First-principles data

- TaZrSi (P6̄2m, No. 189), using the ZrMoSi cell parameters: DFT-PBEsol (remark: doubtful) phonon-limited in-plane resistivity ρab at 300 K 406.6 micro-ohm cm, phonon contribution to the c-axis resistivity at 300 K 192.8 micro-ohm cm, total EPC strength λ 2.493, electron mean free path (EMFP) at 300 K 0.872 nm
- ScNb2B6 (P6/mmm): DFT-r2SCAN phonon-limited in-plane resistivity ρab at 300 K 7.522 micro-ohm cm, phonon contribution to the c-axis resistivity at 300 K 8.860 micro-ohm cm, total EPC strength λ 0.329, electron mean free path (EMFP) at 300 K 14.56 nm
- InPdTi₄C₂ (P6̄m2, No. 187), using the Ti₄CuInC₂ cell parameters: DFT-PBEsol phonon-limited in-plane resistivity ρab at 300 K 40.23 micro-ohm cm, phonon contribution to the c-axis resistivity at 300 K 152.7 micro-ohm cm, total EPC strength λ 0.757, electron mean free path (EMFP) at 300 K 3.655 nm
- AuPtLaZn (R3m, No. 160), using the MgLaPtAu cell parameters: DFT-r2SCAN phonon-limited in-plane resistivity ρab at 300 K 18.84 micro-ohm cm, phonon contribution to the c-axis resistivity at 300 K 41.95 micro-ohm cm, total EPC strength λ 0.446, electron mean free path (EMFP) at 300 K 6.938 nm